Q: What does r²SCAN give for tetragonal AlFe14W (#123)?
A: The net magnetization is 2.1 μ_B/atom.

Task: estimate the r²SCAN result for tetragonal KPN2 (#122).
Answer: net magnetization 0.0 μ_B/atom

Task: estimate the r2SCAN+rVV10 result for alpha-aluminium oxide hydroxide.
Answer: net magnetization 0.0 μ_B/atom

Task: estimate the r²SCAN result for monoclinic ZrAg3Te4 (#6).
Answer: net magnetization 0.0 μ_B/atom

Q: What does r2SCAN+rVV10 give for monoclinic MgCu2SiTe3S (#8)?
A: The net magnetization is 0.0 μ_B/atom.

Task: estimate the r²SCAN result for orthorhombic Be3Hf2 (#63) (remark: the magnetic order is undecided).
Answer: net magnetization 0.1 μ_B/atom

Q: What does r²SCAN give for hexagonal RhMnAs (#189)?
A: The net magnetization is 0.0 μ_B/atom.

Task: estimate the r²SCAN result for cubic SnCaF6 (#225).
Answer: net magnetization 0.0 μ_B/atom